Calculated properties

Within r2SCAN + SOC, ordered In0.5GaAl0.5S3 (C2/c, #15) is found to have a undoped carriers of each sign (900 K) of 3e+15 per cm³.
Within r2SCAN, scheelite-type BaWO4 (I41/a) is found to have a band edge's slope at 300 K (valence edge at a fixed lattice) of 0.76 meV/K, a band edge's zero point shift (valence edge at a fixed lattice) of 302 meV and a band edge's shift at 300 K (valence edge at a fixed lattice) of 457 meV.
La2PdCuGe4 (Amm2) was studied in r2SCAN, where its plasma energy (a) equals 3.5 eV, its plasma energy (b) equals 3.8 eV and its plasma energy (c) equals 2.6 eV.
ordered ZrBr1.5Cl1.5 (P-62m, #189) (300 K) was studied in r2SCAN+rVV10, where its median speed (heat carriers along the worst direction) equals 0.96 km/s and its median lifetime (heat carriers along the worst direction) equals 10 ps.